Computed values

Crystal; Case; Functional; Remark; Shortest distance from Co to the nearest Co [Å]; Shortest distance from Co to the nearest Ti [Å]; Shortest distance from Ti to the nearest Ti [Å]
amorphous Co35Ti65 (a-Co35Ti65); melt-quenched, begun with parallel moments; PBEsol; a learned potential made the glass; 2.27; 2.19; 2.49